Calculated properties

According to PBEsol, a (1 1 0)-oriented CoMo surface [P2₁/m] has a work function of 4.6 eV.
At the r2SCAN level, the (10-17) surface of Hf2Mn3Al [R-3m] shows a work function of 3.9 eV.
According to r2SCAN, a (0001)-oriented CoY surface [R3̄m] has a work function of 3.0 eV.
According to PBEsol, a (1 4 1)-oriented FeLi₂N₂ surface [Ibam] has a work function of 3.5 eV.
According to r2SCAN, the (100) surface of MgBeSi2 [P42/nmc] has a work function of 3.6 eV.
According to r2SCAN, the (111) surface of CoBeSi [P4/nmm] has a work function of 4.9 eV.
At the r2SCAN level, a (1 0 5)-oriented Ga₂Mn₃ surface [I4/mmm] shows a work function of 4.5 eV.
According to r2SCAN, a (1 0 1)-oriented ordered CoGe₀.₅Si₀.₅ surface [P2₁] (treated as non-magnetic) has a work function of 4.9 eV.